Simulation summary

1. gaseous AlMeBr, name: bromo(methyl)aluminium: ωB97M-V//ωB97X-D3(BJ) Al 3s share of the orbital emptied by vertical ionization 35 %, Al 3p share of the orbital emptied by vertical ionization 28 %, Br 4p share of the orbital emptied by vertical ionization 13 %, C 2p share of the orbital emptied by vertical ionization 12 %, share of the orbital emptied by vertical ionization that lies outside the free atoms' occupied shells 7 %, root-mean-square radius of the orbital emptied by vertical ionization 1.9 Å
2. amorphous InGaZnO4 generated with a cooling rate of 3 K/ps, Zn atom (bonded to 4 O; 2.39 Å from the defect) at interstitial H (charge -1; as a hydroxyl; nearest metals Ga at 2.4 Å, In at 2.4 Å, Zn at 2.4 Å, In at 2.7 Å and Ga at 3.4 Å): HSE06 on r2SCAN geometries (remark: such values missed their lab check; a learned potential made the glass; metals trap two of the electrons, and in HSE06 such forms are almost never as stable as charge +1; includes a lasting rearrangement of the glass) quadrupole coupling C_Q of ⁶⁷Zn 23.4 MHz
3. C2H2 adsorbed on the fluorinated m-HfO2(-111) surface with a surface F density of 18.3 nm⁻², adsorbed as the whole molecule, 0.76 per square nanometre: ωB97M-V//r2SCAN+rVV10 (remark: not checked against measurements; the surface is metastable, as it has a lower form) adsorption energy (negative if bound) -0.42 eV
4. amorphous SiO2 with 4.1 OH per nm², Si atom (in C7H9O2Si; bonded to 2 O and C, and to O of the surface) of the adsorbed product of the step O-SiPh(OMe)2* + H2O → O-SiPh(OH)(OMe)* + MeOH (earlier: SiPh(OMe)3 binds at O-H and loses OMe as MeOH), coverage 0.69 per nm²: PBEsol ΔSCF on r2SCAN+rVV10 geometries (remark: its lab check passed, but had no case like this; one small patch, and a learned potential made the glass; the surface is metastable, as it has a lower form; the product may have lower forms) core-level Si 2p3/2 binding energy (from the vacuum level of the adsorbate-free surface, calibrated to one measured line) 107.84 eV, core-level Si 2p3/2 binding-energy shift (relative to the substrate's own line) -0.75 eV